DFT results

first intermediate of Ge–O bond scission in Ge(OGeH3)(OH)2-OGeH3 (GeO2 cluster model) by H3PO4 in water, 3 further explicit waters, etchant at 1 mol/L, associative path; at this point: adduct by ωB97M-V/SMD//B3LYP-D4 -> Wiberg bond order (WBO) of the germanium–oxygen bond to the leaving group 0.66, IAO atomic charge at the Ge centre 1.73 e, partial charge on the leaving oxygen from intrinsic atomic orbital analysis -0.92 e
second transition state for breaking the Ge-O bond between GeF3 and OSi(OH)3 with H3PO4 in water, in a cluster model of germanium silicate, 3 further explicit waters, etchant at 1 mol/L, associative path; at this point: H transfer by ωB97M-V/SMD//B3LYP-D4 -> Wiberg bond order (WBO) of the germanium–oxygen bond to the leaving group 0.75, IAO atomic charge at the Ge centre 1.92 e, partial charge on the leaving oxygen from intrinsic atomic orbital analysis -0.97 e
first transition state in the aqueous cleavage of the Ge-O bond of Ge(GeH3)2(OH)-OGeH3 (a cluster model of germanium's native oxide) by HF2⁻, 3 further explicit waters, etchant at 1 mol/L, associative path; at this point: Ge-F forms and H transfer by ωB97M-V/SMD//B3LYP-D4 -> Wiberg bond order (WBO) of the germanium–oxygen bond to the leaving group 0.68, IAO atomic charge at the Ge centre 0.90 e, partial charge on the leaving oxygen from intrinsic atomic orbital analysis -0.86 e, Wiberg bond index of the forming Ge–F bond 0.07
transition state 3 for the F⁻-mediated scission of the Ge–O bond in Ge(OH)3–OGe(OH)3 (model cluster for GeO2) in water, 4 further explicit waters, etchant at 1 mol/L, associative path; at this point: Ge-O breaks and H transfer by ωB97M-V/SMD//B3LYP-D4 -> Wiberg bond order (WBO) of the germanium–oxygen bond to the leaving group 0.13, IAO atomic charge at the Ge centre 1.78 e, partial charge on the leaving oxygen from intrinsic atomic orbital analysis -0.86 e